First-principles data

TaTiC2 in P4/nmm, 2 + 2 superlattice / DFT (PBEsol) / resistivity from phonons at 300 K (in the basal plane): 13.05 μΩ cm / resistivity from phonons at 300 K (along c): 30.60 μΩ cm / electron-phonon coupling constant λ: 0.397 / electrons' mean free path at 300 K: 8.115 nm